tetragonal MgNi2AuN [P4/mmm, no. 123] by LDA → electronic DOS in a window of about ±0.2 eV centered on the Fermi energy 0.728 states/eV per atom
trigonal Cu2ZrBi2 [P-3m1, no. 164] by LDA → electronic DOS in a window of about ±0.2 eV centered on the Fermi energy 0.389 states/eV per atom, Voigt–Reuss–Hill shear modulus 15.86 GPa, Young's modulus E in the Hill approximation 43.04 GPa, elastic constant C11 121.8 GPa, elastic constant C12 63.66 GPa, elastic constant C13 22.36 GPa
hexagonal LuCuSn [P63mc, no. 186] by MS0 → electronic DOS in a window of about ±0.2 eV centered on the Fermi energy 0.141 states/eV per atom
tetragonal Ti2VAu [P4/mmm, no. 123] by LDA (VWN) (remark: doubtful: the average over energy may be far from the value at the Fermi level itself, and can even change the other way) → electronic DOS in a window of about ±0.2 eV centered on the Fermi energy 1.091 states/eV per atom